First-principles data

formula & space group & method & density of states within about 0.4 eV of the Fermi level [states/eV per atom] & largest spin moment on one atom [μB] \\
\hline
CrZn6 & I4/mmm & LDA & 0.573 & 0.844 \\